{"compound": "PtMg", "space_group": "P4/mmm, no. 123", "method": "DFT-LDA", "remark": "doubtful", "average v_F [10⁵ m/s]": 10.64}
{"compound": "PtSb2", "space_group": "Fm-3m, no. 225", "method": "HSE", "remark": "doubtful", "average v_F [10⁵ m/s]": 7.376}
{"compound": "PtCu3", "space_group": "Pm-3m", "system": "+1.2% biaxial strain in the (001) plane", "method": "GGA-PBEsol", "remark": "doubtful", "average v_F [10⁵ m/s]": 5.681}
{"compound": "InSb", "space_group": "P2_1/m, no. 11", "method": "GGA-PBEsol", "average v_F [10⁵ m/s]": 9.819, "directionally averaged bare plasma frequency [eV]": 8.085, "ρ × λ (directional average) [10⁻¹⁶ Ω m²]": 9.537}
{"compound": "ZrTiAu", "space_group": "I4mm", "system": "on the lattice of ZrTiPd", "method": "r²SCAN", "average v_F [10⁵ m/s]": 3.601, "directionally averaged bare plasma frequency [eV]": 3.472, "bare in-plane plasma frequency ω_p,ab [eV]": 3.669, "bare c-axis plasma frequency ω_p,c [eV]": 3.040, "ρ × λ (directional average) [10⁻¹⁶ Ω m²]": 19.72, "basal-plane ρλ [10⁻¹⁶ Ω m²]": 18.04}
{"compound": "PbSnIn2", "space_group": "I-4m2, no. 119", "system": "-1% uniaxial strain along [010]", "method": "r²SCAN", "remark": "doubtful", "average v_F [10⁵ m/s]": 10.05}
{"compound": "VAg", "space_group": "P4/nmm", "method": "revTPSS", "remark": "doubtful", "average v_F [10⁵ m/s]": 3.337}
{"compound": "CuRuZrSc", "space_group": "P4mm, no. 99", "method": "GGA-PBEsol", "remark": "doubtful", "average v_F [10⁵ m/s]": 3.706}
{"compound": "Ag3Pt", "space_group": "Pm-3m, no. 221", "method": "WC", "average v_F [10⁵ m/s]": 8.446}
{"compound": "beta-ZrSi", "space_group": "Cmcm", "system": "+3% biaxial strain in the (010) plane, other dimensions held", "method": "GGA-PBEsol", "remark": "doubtful", "average v_F [10⁵ m/s]": 4.104}
{"compound": "ZnSn", "space_group": "C2/m", "method": "WC", "remark": "doubtful", "average v_F [10⁵ m/s]": 13.32}
{"compound": "InAu", "space_group": "I4_1/amd, no. 141", "method": "DFT-LDA", "remark": "doubtful", "average v_F [10⁵ m/s]": 9.961}
{"compound": "YLa2Sc", "space_group": "I-4m2, no. 119", "method": "r²SCAN+SOC", "average v_F [10⁵ m/s]": 2.474}
{"compound": "GaYCaSi", "space_group": "Amm2, no. 38", "method": "mBEEF", "remark": "doubtful", "average v_F [10⁵ m/s]": 2.843}
{"compound": "L12 CrPt3", "space_group": "Pm-3m", "system": "+1.5% biaxial strain in the (001) plane, other dimensions held", "method": "LAK", "remark": "doubtful", "average v_F [10⁵ m/s]": 2.889}
{"compound": "NiCuY2", "space_group": "P4/mmm, no. 123", "method": "r²SCAN+rVV10", "remark": "doubtful", "average v_F [10⁵ m/s]": 5.519}